Computed values

binary-encounter-Bethe (BEB) theory on Hartree-Fock orbitals with an ωB97M-V threshold gives gaseous AuMe(NH3) (name: ammine(methyl)gold) (remark: not checked against measurements; Hartree-Fock's electronic state may differ from DFT's) a peak total electron-impact ionization cross section of 12.8 Å² and an electron energy at the peak of the ionization cross section of 75 eV.

rev-vdW-DF2 predicts that (CH3)3CNH2(ads) → (CH3)3CNH(ads) + H(ads) on the Mo(321) surface (remark: this method missed its lab check) has an activation barrier from the adsorbed reactant of 0.69 eV and an energy of the transition state relative to the gas-phase reactant of -0.87 eV.

transition-state theory on r2SCAN+rVV10 predicts that the reaction N-H* + Hf(NMe2)4 → N-Hf(NMe2)3* + HNMe2 (Hf(NMe2)4 = tetrakis(dimethylamido)hafnium) at a full inhibitor layer of benzotriazole (bound by benzotriazole + NH2* → C6H4N3* + NH3; 3.4 per nm²) on amorphous Si3N4 with 4.3 NH2 and 4.3 NH per nm² (1.16 nm² cell, gas at 10 Pa) (remark: not checked against measurements; from a constrained structure, not a true saddle; its edge-sharing tetrahedra may be unusually reactive; one patch of a glass that a learned potential made; the final products' energy is unknown; the slab has a lower form; with estimated vibrations) has a log10 of the net rate per site in s⁻¹, ignoring competing reactions (150 °C) of -46.2, a log10 of the net rate per site in s⁻¹, ignoring competing reactions (250 °C) of -38.6 and a log10 of the net rate per site in s⁻¹, ignoring competing reactions (350 °C) of -33.5.

DFT (PBEsol) gives perovskite (SrTiO3)_8 containing 3 substitutional Hf at Ti positions (single quasirandom configuration, fully relaxed at zero pressure) (remark: not checked against measurements) an energy relative to 0.625 perovskite SrTiO3 + 0.375 perovskite SrHfO3 of 65.1 meV per formula unit.

PBEsol (partly with r2SCAN force constants) + T-matrix and Boltzmann transport gives Mg substituting for In in ZB indium(III) arsenide (defects of charge -1 at 1×10²⁰ cm⁻³, 300 K, single-mode relaxation time approximation, no scattering by free electrons or holes) (remark: the same calculation in r2SCAN missed its lab check on dopants that give free carriers; the defect's scattering is probably a little low; the change in the bonds probably reaches beyond the atoms calculated; the host's gap nearly or wholly closes in this functional) a phonon frequency (below which 50% of the heat is carried) of 0.93 THz and a phonon mean free path (below which 50% of the heat is carried) of 320 nm.

scalar-relativistic ωB97M-V gives an isolated pair of neutral Mn and Se atoms (lowest electronic state found, relative to the separate atoms) (remark: not checked against measurements) an interaction energy (0.6 Å apart) of 770.3 eV, an interaction energy (0.7 Å apart) of 463.2 eV, an interaction energy (0.8 Å apart) of 283.3 eV, an interaction energy (0.9 Å apart) of 173.8 eV, an interaction energy (1 Å apart) of 107.8 eV and an interaction energy (1.1 Å apart) of 68.24 eV.

harmonic transition-state theory on optB88-vdW//rev-vdW-DF2 gives the reaction of adsorbed Ta(CH3CH(CH2)CH3)Cl4 with adsorbed H to give adsorbed TaCl4 and CH3CH(CH3)CH3 on Al-terminated Al3Ta(110) (remark: the same calculation in rev-vdW-DF2 missed its lab check on barriers; a lower minimum lies just before the saddle) a log10 of the forward rate constant in s⁻¹ (200 °C, per site at unit coverages) of 11.4, a log10 of the forward rate constant in s⁻¹ (300 °C, per site at unit coverages) of 11.6 and a log10 of the forward rate constant in s⁻¹ (400 °C, per site at unit coverages) of 11.8.

HSE06 hybrid DFT gives interstitial F next to interstitial F in InGaZnO4 in P2/m (Ga and Zn ordered in rows, charge -1, spin 1/2, about Cs symmetry, nucleus: Zn with 6 O at 2.00 to 2.29 Å, 2.24 Å from the atom with the most spin) (remark: this charge is never the stable one) a net spin on the atom (in its Voronoi cell) of 0.006 electrons, a net s spin on the atom (in its PAW sphere) of -0.005 electrons, a net p spin on the atom (in its PAW sphere) of -0.004 electrons and a net d spin on the atom (in its PAW sphere) of 0.014 electrons.

RPBE on rescaled r2SCAN geometries gives a free-standing 0.78 nm diameter [001] nanowire of TiAl in P4/mmm (indices of the four-atom cell, 12 atoms per repeat, as Al6Ti6) a largest atomic magnetic moment of 1.13 μB, a lowest atomic magnetic moment (negative if opposed to the largest) of -1.13 μB and a net sum of the atomic magnetic moments (per 12-atom cell) of 0.00 μB.

ωB97M-V without VV10//ωB97X-D3(BJ) gives gaseous RhF3 (name: rhodium trifluoride) a dipole moment of 2.44 D.

rev-vdW-DF2//r2SCAN+rVV10 predicts that an inhibitor layer of butylamine (bound by BuNH2 → C4H10N* + ½ H2) on clean TiN(100) (1.78 nm² of surface per supercell) (remark: r2SCAN+rVV10 missed its lab check on layers' densities and losses) has a reaction energy per added molecule (from 0 to 0.6 per nm²) of -0.72 eV, a reaction energy per added molecule (from 0.6 to 1.1 per nm²) of -0.72 eV, a reaction energy per added molecule (from 1.1 to 1.7 per nm²) of -0.90 eV, a reaction energy per added molecule (from 1.7 to 2.2 per nm²) of -0.83 eV, a reaction energy per added molecule (from 2.2 to 3.4 per nm²) of -0.78 eV and a reaction energy per added molecule (from 3.4 to 3.9 per nm²) of -0.89 eV.

r2SCAN+rVV10 predicts that monoclinic P21/c HfO2 doped with 6.25% Ce on the cation sites (epitaxially strained to the (001) plane of the polar phase at +3% biaxial strain, in its own lowest-energy orientation, single Hf30Ce2O64 SQS) (remark: not checked against measurements) has a shortest edge of the pseudocubic cell of 5.101 Å, a middle edge of the pseudocubic cell of 5.197 Å and a longest edge of the pseudocubic cell of 5.409 Å.